Simulation summary

Formula  Space group  Case  Theory  Energy difference ΔE with respect to the unstrained lattice [meV per atom]  Average in-plane stress (tensile positive) [GPa]
CsCl-type IrAl  -  ε_biax = -1% in the (001) plane  PET-OMat-S (machine-learned potential)  2.347  -2.620
SiSn  P-6m2  +2.25% biaxial strain in the (0001) plane, other dimensions held  MS2  13.51  3.410